Simulation summary

Task: estimate the WC result for the point defect Hg$_\text{Zn}$ in AuCu$_{4}$Zn$_{4}$ (I4/mmm) (1-in-12 replacement).
Answer: density of states N(E) averaged over approximately E$_{F}$ ± 0.4 eV 0.286 states/eV per atom

Task: estimate the r2SCAN meta-GGA result for K substituting for Ba in BaZn2Sb2 (Pnma) (25% K).
Answer: cell parameter a 10.69 Å, b-axis lattice constant 4.481 Å, cell parameter along the c axis 11.61 Å, doped-site bond distance d$_{avg}$, averaged over the 16 nearest neighbours 3.776 Å and lattice volume change on a per-atom basis -0.479 %

Task: estimate the HSE06 hybrid DFT result for the (10-10) surface of ZrIrP (P-62m) (5.5 Å film).
Answer: workfunction 3.59 eV

Task: estimate the MACE-MPA-0 (machine-learned potential) result for InSnBr3 (R-3).
Answer: Hill shear modulus 2.43 GPa, Hill-averaged Young's modulus 6.73 GPa, C$_{11}$ 10.92 GPa, C$_{12}$ 7.98 GPa, C$_{13}$ 8.84 GPa and C$_{33}$ 13.72 GPa

Task: estimate the HSE06 hybrid DFT result for the point defect La$_\text{Sr}$ in Sr$_{2}$VNbO$_{6}$ (C2/m) (1-in-6 replacement).
Answer: density of states N(E) averaged over approximately E$_{F}$ ± 0.4 eV 0.122 states/eV per atom, spin polarisation near the Fermi level 16.35 %, M$_{tot}$ per cell 6.768 μB and largest on-site spin moment 1.621 μB

Task: estimate the r2SCAN meta-GGA result for BaEuCu$_{2}$Ga$_{4}$ (Amm2).
Answer: net magnetic moment μ 0.89 μB/atom

Q: What does r2SCAN meta-GGA give for copper aluminum ditelluride (P3m1)?
A: The C$_{44}$ is 17.50 GPa, the isotropic Poisson ratio (VRH) is 0.315, the longitudinal wave velocity of the polycrystalline aggregate is 3.956 km s⁻¹, the shear sound speed (polycrystalline) is 2.057 km s⁻¹ and the θ$_{D}$ from elastic constants is 226.7 K.
Experiment gives CuAlTe2 (chalcopyrite, I-42d) a Debye temperature of 303 K.

Task: estimate the HSE03 result for InAl$_{3}$P$_{2}$As$_{2}$ (Cm).
Answer: calculated band gap 1.99 eV

Q: What does HSE06+D3(BJ) give for the point defect Hg$_\text{Al}$ in TiAl$_{2}$Br$_{8}$ (C2/c) (1-in-8 replacement)?
A: The calculated energy gap between occupied and unoccupied states is 0.891 eV, the M$_{tot}$ per cell is 7 μB and the largest on-site spin moment is 1.644 μB.

Q: What does WC give for a TiW$_{3}$(0001) slab (R$\bar{3}$m) (4.6 Å thick) (remark: doubtful: it includes the strain energy of another functional's geometry)?
A: The surface energy is 3.74 J m-2.

Q: What does HSE06 hybrid DFT give for AlB2-type TiB2 (P6/mmm)?
A: The density of states N(E) averaged over approximately E$_{F}$ ± 0.4 eV is 0.105 states/eV per atom.

Q: What does r2SCAN meta-GGA give for the point defect Sn$_\text{i}^{0}$ in SnMoTe$_{4}$ (P$\bar{6}$m2) (24 atoms per supercell)?
A: The density of states N(E) averaged over approximately E$_{F}$ ± 0.4 eV is 0.335 states/eV per atom.

Q: What does DFT (PBEsol) give for a cuprous oxide(110) slab (Cmcm) (13.1 Å thick)?
A: The surface energy is 0.37 J m-2.

Q: What does optB88-vdW give for Pb2Sn2SeTe3 (R3m)?
A: The calculated widest DOS gap near the Fermi level E$_{F}$ is 0.453 eV and the calculated energy gap between occupied and unoccupied states is 0.453 eV.

Task: estimate the r2SCAN meta-GGA result for the point defect Mg$_\text{W}$ in hexagonal tungsten disilicide (P6$_{2}$22) (1-in-9 replacement).
Answer: cell parameter a 4.635 Å, cell parameter along the c axis 6.555 Å, doped-site bond distance d$_{avg}$, averaged over the 10 nearest neighbours 2.653 Å and lattice volume change on a per-atom basis 1.565 %

Task: estimate the PBEsol+SOC result for MgSc2SnSi (Pmc21).
Answer: density of states N(E) averaged over approximately E$_{F}$ ± 0.4 eV 0.464 states/eV per atom

Task: estimate the r2SCAN meta-GGA result for Sc$_{5}$Bi$_{4}$Se (I4/mmm).
Answer: formation enthalpy -1.02 eV atom⁻¹

Q: What does r2SCAN meta-GGA give for RuB (I41md)?
A: The density of states N(E) averaged over approximately E$_{F}$ ± 0.2 eV is 0.611 states/eV per atom and the average v$_{F}$ is 3.264 10⁵ m/s.

Q: What does r²SCAN+D3(BJ) give for a neutral In vacancy (10-fold site) in Sr2Ag3In6 (P31m) (33-atom cell)?
A: The density of states N(E) averaged over approximately E$_{F}$ ± 0.4 eV is 0.433 states/eV per atom.

Task: estimate the DFT (PBEsol) result for the point defect Au$_\text{Ag}$ in Ba$_{3}$Ag$_{2}$ (R$\bar{3}$) (1-in-12 replacement).
Answer: density of states N(E) averaged over approximately E$_{F}$ ± 0.4 eV 0.968 states/eV per atom

Task: estimate the r2SCAN meta-GGA result for cesium bromodiiodide (Pnma).
Answer: calculated widest DOS gap near the Fermi level E$_{F}$ 2.219 eV and calculated energy gap between occupied and unoccupied states 2.219 eV

Q: What does r²SCAN+D4 give for RbAgHgSe$_{2}$ (C2/m)?
A: The calculated band gap is 0.34 eV.

Q: What does DFT-LDA give for an YAlCO(11$\bar{2}$0) slab (P6$_{3}$mc) (8.6 Å thick) (remark: doubtful: it includes the strain energy of another functional's geometry)?
A: The surface energy is 1.92 J m-2.

Task: estimate the r2SCAN meta-GGA result for the point defect Co$_\text{Rh}$ in Ca$_{2}$LaRh (Cmcm) (1-in-6 replacement).
Answer: cell parameter a 3.927 Å, b-axis lattice constant 13.08 Å, cell parameter along the c axis 9.902 Å, doped-site bond distance d$_{avg}$, averaged over the 2 nearest neighbours 2.422 Å and lattice volume change on a per-atom basis -0.502 %